Simulation summary

Sc₃AlInN₅ (scandium aluminum indium nitride) (space group P2/m) by DFT-PBEsol => density 5.263 g/cm³, mean distance to the nearest neighbour 2.182 Å, lattice constant a 5.472 Å, lattice constant b 3.158 Å, lattice constant c 12.78 Å, β of the conventional cell 97.97 °
ZnCdTi₃O₈ (zinc cadmium titanium oxide) (space group R3m) by DFT-r2SCAN => density 4.766 g/cm³, mean distance to the nearest neighbour 1.966 Å, lattice constant a 6.036 Å, lattice constant c 14.89 Å, mean distance from Zn to its 4 nearest neighbours 2.013 Å, mean distance from Cd to its 4 nearest neighbours 2.120 Å
HfTiGe2O8 (space group Immm) by DFT-PBEsol => density 6.623 g/cm³, mean distance to the nearest neighbour 1.928 Å, lattice constant a 5.931 Å, lattice constant b 6.450 Å, lattice constant c 6.549 Å, mean distance from Hf to its 6 nearest neighbours 2.045 Å
Cs₂CdSeSO₆ (space group R3m) by DFT-PBEsol => density 4.927 g/cm³, mean distance to the nearest neighbour 1.969 Å, lattice constant a 5.733 Å, lattice constant c 20.79 Å, mean distance from Se to its 3 nearest neighbours 1.719 Å, mean distance from S to its 3 nearest neighbours 1.551 Å
SnMoSeS₃ (space group Pm) by PBE+D3(BJ) => density 5.248 g/cm³, mean distance to the nearest neighbour 2.504 Å, lattice constant a 6.102 Å, lattice constant b 3.469 Å, lattice constant c 11.84 Å, β of the conventional cell 100.1 °
SnSi₅Ge₃C₃ (space group Cm) by DFT-PBEsol => density 4.418 g/cm³, mean distance to the nearest neighbour 2.045 Å, lattice constant a 11.91 Å, lattice constant b 3.516 Å, lattice constant c 10.28 Å, β of the conventional cell 116.4 °
MgZn₄S₅ (magnesium zinc sulfide) (space group Imm2) by DFT-r2SCAN => density 3.674 g/cm³, mean distance to the nearest neighbour 2.345 Å, lattice constant a 3.845 Å, lattice constant b 19.27 Å, lattice constant c 5.444 Å, mean distance from S to its 4 nearest neighbours 2.358 Å
MgZn3S3Se (space group Amm2) by DFT-PBE => density 3.777 g/cm³, mean distance to the nearest neighbour 2.382 Å, lattice constant a 3.945 Å, lattice constant b 7.897 Å, lattice constant c 11.16 Å, mean distance from Zn to its 4 nearest neighbours 2.404 Å